DFT results

Q: What does r2SCAN give for Ca₂N₂H (space group C2/c)?
A: The mean distance d_avg of the 8 nearest atoms from the Ca site is 2.555 Å.